{"compound": "clean W(110) surface versus an a-TiO2 surface with 4.1 OH groups per nm²", "system": "initial uptake of tetrakis(dimethylamido)hafnium after the inhibitor (dimethylamino)trimethylsilane (100 Pa; a layer with a one-molecule gap in each cell wherever it stays), precursor supplied at 10 Pa", "method": "transition-state theory on r²SCAN+rVV10 (no better than guessing on published processes)", "remark": "this method missed its lab check on sticking probabilities; first steps on ideal surfaces, not a film's selectivity; one patch of a glass that a learned potential made; the limits are for a further step that takes 1 s or no time; this approach missed its lab check on selectivity; uptake on TiO2 may be too low; uptake on W(110) may be too high", "lower limit of log10 of the uptake rate on W(110) over that on TiO2 (250 °C)": 0.0, "lower limit of log10 of the uptake rate on W(110) over that on TiO2 (350 °C)": 0.0, "upper limit of log10 of the uptake rate on W(110) over that on TiO2 (250 °C)": 1.7, "upper limit of log10 of the uptake rate on W(110) over that on TiO2 (350 °C)": 3.0}
{"compound": "Ir(111) slab with a CH3O adsorbate layer", "system": "lateral cell area: 1.03 nm²", "method": "rev-vdW-DF2", "work function (5.8 per nm²) [eV]": 4.48, "mean Bader charge per adsorbate (5.8 per nm²) [e]": -0.39, "work function (6.8 per nm²) [eV]": 4.26, "mean Bader charge per adsorbate (6.8 per nm²) [e]": -0.40, "work function (7.8 per nm²) [eV]": 4.09, "mean Bader charge per adsorbate (7.8 per nm²) [e]": -0.42}
{"compound": "gaseous In(NCO)2", "system": "name: bis(isocyanato)indium", "method": "binary-encounter-Bethe (BEB) theory on Hartree-Fock orbitals with an ωB97M-V threshold", "remark": "not checked against measurements", "total electron-impact ionization cross section at 10 eV [Å²]": 0.0756, "total electron-impact ionization cross section at 12 eV [Å²]": 0.257, "total electron-impact ionization cross section at 15 eV [Å²]": 1.19, "total electron-impact ionization cross section at 20 eV [Å²]": 3.00, "total electron-impact ionization cross section at 30 eV [Å²]": 6.42, "total electron-impact ionization cross section at 50 eV [Å²]": 9.97}
{"compound": "the gas-phase reaction SeH(hmds) → Se + SiMe3(NHSiMe3)", "system": "hmds: bis(trimethylsilyl)amido", "method": "PBE0-D3(BJ)", "magnitude of the transition state's imaginary frequency [cm-1]": 1462, "Se-H distance in the transition state (breaking bond) [Å]": 1.563, "Se-N distance in the transition state (breaking bond) [Å]": 2.030, "N-H distance in the transition state (forming bond) [Å]": 1.433}
{"compound": "adsorbed SiH3 on Sc–Si-terminated ScSi(010) (lattice constants ordered c < a < b)", "method": "rev-vdW-DF2", "remark": "this method missed its lab check", "formation energy (against SiH4(g) and H2(g)) [eV]": -0.97}
{"compound": "gaseous In(MeCp)Me", "system": "name: methyl(methylcyclopentadienyl)indium", "method": "ωB97X-D3(BJ)", "shortest In-C distance (center to ligand) [Å]": 2.239, "longest In-C distance (center to ligand) [Å]": 2.654, "C-In-MeCp angle [degrees]": 113}
{"compound": "non-crystalline InGaZnO4", "system": "O atom (bonded to 1 Ga and 2 Zn at 1.83 to 2.02 Å), melt-quench model no. 8, without defects", "method": "r2SCAN meta-GGA", "remark": "such values missed their lab check; a learned potential made the glass", "quadrupole coupling C_Q of ¹⁷O [MHz]": 5.23, "field-gradient asymmetry η": 0.47}
{"compound": "formation of the OH⁻ fragment ion from gas-phase CoCl2(OH)⁻ by neutral loss of CoCl2", "method": "ωB97M-V//ωB97X-D3(BJ)", "remark": "not checked against measurements", "dissociation energy at 0 K [eV]": 3.98}